HSE12s gives the Ti-Ni-Ag compound TiNiAg (I4mm) a lowest q = 0 optical phonon frequency ν_opt (minus sign if imaginary) of 154.4 cm^-1.
HSE06 gives Cu₂InAlSe₃S (P1) a lowest q = 0 optical phonon frequency ν_opt (minus sign if imaginary) of 61.73 cm^-1.
PBEsol gives WRh (Pmma) (remark: doubtful: differences from other cells or methods may come from unequal k-meshes, smearings or other settings) a lowest q = 0 optical phonon frequency ν_opt (minus sign if imaginary) of 89.81 cm^-1.
N12 gives HfCu2 (P6/mmm) a lowest q = 0 optical phonon frequency ν_opt (minus sign if imaginary) of 132.3 cm^-1.
PET-MAD-S 1.6 (machine-learned potential) gives the tungsten aluminum carbide W₂AlC (P6₃/mmc) (-0.75% biaxial strain in the (10-10) plane) a lowest q = 0 optical phonon frequency ν_opt (minus sign if imaginary) of 53.76 cm^-1.
MACE-MPA-0+D3(BJ) (machine-learned potential) gives AcScTeO₆ (P312) (+1% uniaxial strain along [0001]) a lowest q = 0 optical phonon frequency ν_opt (minus sign if imaginary) of 97.79 cm^-1.
r²SCAN predicts that the barium lanthanum iron oxide BaLaFeO₄ (I4mm) has a lowest q = 0 optical phonon frequency ν_opt (minus sign if imaginary) of 90.71 cm^-1.
r²SCAN gives K₃MgCdBiO₆ (C2) a lowest q = 0 optical phonon frequency ν_opt (minus sign if imaginary) of 96.01 cm^-1.